crystal & space group & functional & result \\
\hline
Na1 O4 Ru2 & Pnma, #62 & r²SCAN & ρ 6.46 g/cc; decomposition energy (negative if stable) 6 meV atom⁻¹; cohesion energy 4.87 eV atom⁻¹; density of states at the Fermi level 0.28 per eV per atom \\
Al4 Co2 Cs3 F21 & Cmcm, #63 & r2SCAN+rVV10 & mean atomic volume 14 Å³/atom \\
MnSbF7 & Cmcm & r2SCAN+U & mean atomic volume 14 Å³/atom \\
C1 Nb2 Pb2 & P3̄m1, #164 & r²SCAN & ρ 9.86 g/cc; decomposition energy (negative if stable) 108 meV atom⁻¹; cohesion energy 5.47 eV atom⁻¹; density of states at the Fermi level 0.53 per eV per atom \\